one Re atom on a free-standing octahedral (1T) HfS$_2$ monolayer missing one S atom from the upper face and a nearest S atom from the lower face was studied in rev-vdW-DF2 on r2SCAN+rVV10 geometries (remark: the same calculation in r2SCAN+rVV10 missed its lab check), where its lowest-energy-site energy with respect to an adatom on the pristine monolayer equals -1.33 eV and its transition-state energy for passing through the sheet, relative to an adatom on the pristine sheet equals -0.33 eV. Pt substituting for Al (Pt$_{\mathrm{Al}}$) in α-Al$_2$O$_3$ (space group R$\bar{3}$c) (charge +1, defect conc. 1E20 cm-3, w/o free-carrier scattering) was studied in HSE06 (partly with r2SCAN force constants) + T-matrix and Boltzmann transport (remark: the same calculation in r2SCAN missed its lab check on dopants that give free carriers; the defect's scattering is probably a little low), where its κ$_{lat}$ perpendicular to c at 300 K equals 24.4 W m⁻¹ K⁻¹ and its c-axis lattice thermal conductivity κ$_L$ at 300 K equals 25.3 W m⁻¹ K⁻¹. Within r2SCAN, an O atom (bonded to 2 In and 2 Zn at 1.91 to 2.33 Å) in amorphous In-Zn oxide (In:Zn = 1:3) (defect-free, quenched sample 3) (remark: such values missed their lab check; a learned potential made the glass) is found to have a ¹⁷O quadrupolar coupling constant C_Q of -2.71 MHz and an electric field gradient asymmetry parameter of 0.65. Within LDA on r2SCAN geometries, the coherent twin boundary on (111) in ZnSe (space group F-43m) (a rotation twin, under 2% compressive biaxial strain in the plane) is found to have an electron potential-energy step across the fault, towards the cation face of -0.007 eV. Within r2SCAN, a Ga atom (bonded to 4 O; 3.51 Å from the defect) at an O vacancy (charge 0; the missing O was bonded to 2 In and 1 Zn; nearest metals Zn at 1.6 Å, In at 1.9 Å, In at 2.5 Å, Ga at 3.0 Å and Ga at 3.5 Å) in amorphous InGaZnO4 of low density (4.75 g/cm³) (remark: not checked against measurements; a learned potential made the glass; with the core hole its sign may differ) is found to have a ΔE$_B$(Ga 1s, initial state) with respect to the pristine-film Ga average of 0.27 eV and an initial-state Ga 1s core-level binding energy shift relative to the same atom in the defect-free structure of 0.24 eV. a short-circuited W(110)/Hf$_{0.5}$Zr$_{0.5}$O$_2$(001)/W(110) capacitor with a polar Pca2_1 film (8 cation planes thick, ordered alloy, bcc W strained to fit the film, abrupt single-domain model, polarization counted from cubic fluorite, with Ti in place of all the outermost cations at its top interface, at the bottom electrode) was studied in LDA on r2SCAN+rVV10 geometries (remark: the same calculation in r2SCAN+rVV10 missed its lab check; includes any change in the interface's bonding), where its electron barrier change ΔΦ$_n$ upon polarization switching (away from the electrode minus toward it) equals -0.23 eV. Within B2GP-PLYP-D3(BJ)//ωB97X-D3(BJ), the gas-phase dissociative ionization e⁻ + Se(NH2)(NEtMe) → Se(NEtMe)⁺ + NH2 + 2 e⁻ (remark: not checked against measurements) is found to have a thermochemical threshold at 0 K of 9.63 eV. Within LAK on r2SCAN geometries, a Zn atom (neighbours O at 1.93, 2.02, 2.03 and 2.32 Å; H at 1.82 Å; nearest metal Ga at 2.96 Å; 1.82 Å from the defect) at an O vacancy holding one H (charge 0; as H on metal; the missing O was bonded to 1 In, 1 Ga and 1 Zn; nearest metals Zn at 1.8 Å, Ga at 1.8 Å, In at 2.5 Å, Ga at 3.1 Å and Zn at 3.2 Å) in amorphous In-Ga-Zn oxide (In:Ga:Zn = 1:3:2) (remark: not checked against measurements; a learned potential made the glass; the isotropic part lacks core polarization; this form is never the stable one in HSE06) is found to have an A$_{iso}$(⁶⁷Zn) of 28.4 MHz, a smallest-magnitude ⁶⁷Zn A-tensor principal component of 26.0 MHz, a ⁶⁷Zn hyperfine coupling A$_{yy}$ (intermediate-magnitude principal value) of 26.7 MHz and a ⁶⁷Zn HFC tensor principal value of greatest magnitude of 32.3 MHz. polar orthorhombic (Pca21) ZrO$_2$ with Sc on 9.38% of the cation sites and V on 9.38% of the cation sites (no applied stress, one SQS realization with cell contents Zr$_{26}$Sc$_3$V$_3$O$_{64}$) was studied in PBEsol (remark: linear only in small fields), where its direction-averaged clamped-strain static permittivity equals 32.8, its ε$_a$ at fixed strain (static, long axis) equals 27.1, its strain-clamped static dielectric constant ε$_{bb}$ equals 36.7 and its static dielectric tensor component ε$_{33}$ at fixed strain, with 3 along the polar axis c equals 34.7. H2O adsorbed on a full inhibitor layer of pyrrole (bound by pyrrole → C4H4N* + ½ H2; 4.0 per nm²) on bare Cu(111) (1.48 nm² cell) was studied in r2SCAN+rVV10 (remark: this method missed its lab check on layers' densities and losses; includes a rearrangement of the surface), where its adsorption energy for molecular (undissociated) adsorption, negative if favorable equals -0.51 eV. Within r2SCAN, an In substitutional (In$_{\mathrm{C}}$) in C (space group Fd$\bar{3}$m) (net charge: +1, number of unpaired electrons: 2) (remark: rough, as its spin state depends on the k-points) is found to have a distance between In and its nearest C neighbour of 1.88 angstrom, a radial force constant of the shortest In–C pair of 32.1 eV/Å², an interatomic distance r between In and its 2nd–4th closest C atoms of 1.93 angstrom and a k$_{stretch}$(In–C) for the 2nd–4th closest C atoms to In of 20.1 eV/Å². Within r2SCAN+rVV10, the reaction Si-O + HF → Si-F + H-O of one molecule with one Si-O bond in organosilicate glass (SiCOH) with one methyl group to each Si (modelled as Si22C22O33H66) (at one 1.62 Å bond picked as typical, with the attacked Si bonded to 3 O and 1 C, and the leaving O to 2 Si at an angle of 150° to the bond, with the molecule beside it, before it reacts) (remark: the glass is a bond-switching model) is found to have a partial charge of the attacked silicon from Bader analysis of 3.16 e, a Bader charge q(O) of the leaving atom of -1.65 e, a Bader charge of the molecule-derived F of -0.80 e and an atoms-in-molecules (AIM) net charge of the transferred hydrogen of 0.75 e. Within scalar-relativistic r2SCAN, a pair of neutral Ti and Pb atoms in vacuum (lowest electronic state found, relative to the separated-atom limit) (remark: not checked against measurements) is found to have an interatomic potential energy U(r) at r = 0.3 Å of 10103.9 eV, an interatomic potential energy U(r) at r = 0.35 Å of 6765.6 eV, an interatomic potential energy U(r) at r = 0.4 Å of 4638.2 eV, an interatomic potential energy U(r) at r = 0.45 Å of 3281.2 eV, an interatomic potential energy U(r) at r = 0.5 Å of 2391.9 eV and an interatomic potential energy U(r) at r = 0.6 Å of 1337.5 eV. the gas-phase dissociation AlMeCl⁻ → AlCl⁻ + CH3 was studied in ωB97M-V//ωB97X-D3(BJ) (remark: not checked against measurements), where its energy of dissociation at 0 K equals 2.90 eV. Within RPBE//r2SCAN+rVV10, the ligand transfer F* + SiHCl(CH3)2 → Cl* + SiHF(CH3)2, which hands Cl to a top Mg atom (originally bonded to 5 F) on MgF$_2$ (110) surface (cell area 1.58 nm²) (remark: not checked against measurements; the ligand ends on another atom) is found to have a ΔE (separated reactants → separated products) of 0.20 eV and a desorption energy of the gaseous reaction product of -0.29 eV. Within HSE06-D3(BJ)//r2SCAN+rVV10, the reaction NH2* + benzotriazole → C6H4N3* + NH3 on amorphous Si$_3$N$_4$ with 4.3×10¹⁴ cm⁻² NH$_2$ and 4.3×10¹⁴ cm⁻² NH (supercell area of 1.16 nm²) (remark: not checked against measurements; its edge-sharing tetrahedra may be unusually reactive; one patch of a glass that a learned potential made; the slab has a lower form) is found to have a reaction energy from the separated reactants to the adsorbed products of -0.76 eV, a reaction energy between isolated reactants and isolated products of -0.23 eV and a reaction energy for desorption of the gaseous product of 0.54 eV. Sc(cyclo[CCHCHCHCH])(Me-amd)Cp adsorbed on Al/Sc-terminated Al3Sc(111) (Me-amd: N,N'-dimethylacetamidinate) was studied in rev-vdW-DF2, where its smallest bond length between Sc of the adsorbate and Al of the surface equals 2.97 angstrom, its shortest bond between an Sc atom of the adsorbate and an Sc atom of the surface equals 3.36 angstrom, its smallest bond length between N of the adsorbate and Sc of the surface equals 2.38 angstrom, its smallest bond length between C of the adsorbate and Al of the surface equals 2.12 angstrom, its smallest bond length between C of the adsorbate and Sc of the surface equals 2.45 angstrom and its r$_{max}$(Sc–N), adsorbate-internal bonds equals 2.27 angstrom. Within PBE0-D3(BJ)/SMD//B3LYP-D4, the aqueous cleavage of the Si-O bond of Si(OH)2-O in the ring Si(OH)2O(Si(OH)2O)2 (a cluster model of strained SiO2) by HF2⁻ (3 added explicit waters, c(etchant) = 1 mol/L, along the associative path) (remark: this method missed its lab check; the change with temperature is unreliable) is found to have a decadic logarithm of the Eyring–Polanyi rate per bond in s⁻¹ at 80 °C with etchant at 1 mol dm⁻³ of 4.8. An H atom (of a hydroxyl; nearest O at 0.983 and 1.79 Å; its O has Zn at 1.97 Å (which has 5 O), In at 2.25 Å (6 O)) at interstitial H (charge +1; as a hydroxyl; nearest metals Ga at 2.3 Å, Zn at 2.5 Å, In at 2.5 Å, Ga at 2.6 Å and Zn at 2.9 Å) in amorphous 2:1:2 indium-gallium-zinc oxide was studied in r2SCAN (remark: such values missed their lab check, which had only other elements; a learned potential made the glass), where its quadrupolar coupling C_Q(²H) equals 0.236 MHz and its electric field gradient asymmetry parameter equals 0.07. An H atom (neighbours Zn at 1.91 Å (which has 4 O), In at 1.93 Å (5 O), In at 2.08 Å (6 O); nearest O at 2.45 and 2.46 Å) at interstitial H (charge -1; as H on metal; nearest metals Zn at 1.9 Å, In at 1.9 Å, In at 2.1 Å, In at 3.2 Å and In at 3.3 Å) in amorphous 2:2:1 indium-gallium-zinc oxide was studied in r2SCAN (remark: such values missed their lab check, which had only other elements; a learned potential made the glass; usually not the lowest form at this charge), where its quadrupolar coupling C_Q(²H) equals -0.033 MHz and its electric field gradient asymmetry parameter equals 0.84. Within ωB97X-D3(BJ), gaseous YCl3(NCMe) (name: (acetonitrile)trichloroyttrium) is found to have a central atom–ligand distance d(Y–Cl) of 2.456 angstrom, an Y–N interatomic distance of 2.405 angstrom, a min ∠Cl-Y-Cl of 117 deg, a ∠(Cl–Y–Cl)_max of 118 deg, a narrowest Cl–Y–N angle of 99 deg and a θ$_{max}$(Cl–Y–N) of 100 deg. Within ωB97M-V/SMD//B3LYP-D4 with no outer waters, the aqueous conversion of [Co(C6H5O7)(OH)(H2O)2]²⁻ (distorted octahedral, quartet, ligand bound by 1 alcohol OH and 2 carboxyl O, protonated at coordinated alcohol O) to [Co(C6H5O7)(OH)(H2O)]²⁻ (trigonal bipyramidal, quartet, ligand bound by 1 alcohol OH and 2 carboxyl O, protonated at coordinated alcohol O) (balanced by liquid water; ligand, in any protonation state: citrate) (remark: not checked against measurements) is found to have a Gibbs energy change under standard-state conditions at 25 °C of -7.5 kJ mol⁻¹. *SiI$_2$CH$_3$ → *CH$_3$ + *SiI$_2$ on the Si-terminated (10$\bar{1}$2) facet of NbSi$_2$ was studied in r2SCAN+rVV10//rev-vdW-DF2 (remark: the same calculation in rev-vdW-DF2 missed its lab check), where its reaction barrier measured from the adsorbed reactant equals 1.15 eV. Sc substituting for Hf neighboring the H interstitial (Sc$_{\mathrm{Hf}}$–H$_{\mathrm{i}}$) in ordered Hf$_{0.5}$Zr$_{0.5}$O$_2$ (space group Pc) (polar orthorhombic phase, Hf and Zr in alternate (001) planes, charge +1, C1 symmetry, atom: the defect's H, with 1 O, 1 Sc and 1 Zr as neighbours) was studied in r2SCAN, where its ω$_E$ (stiffest axis, all other atoms clamped) equals 3406 cm⁻¹, its second-highest vibrational wavenumber from the single-atom partial Hessian (all other atoms frozen) equals 946 cm⁻¹ and its single-atom vibrational frequency in the softest direction with all other atoms frozen equals 784 cm⁻¹.